Simulation summary

Compound	Symmetry	Case	Method	Surface formation energy [J/m²]
tetragonal Ti2CoSi2(100) surface	P4/mbm	11.8 Å slab	GGA-PBEsol	2.5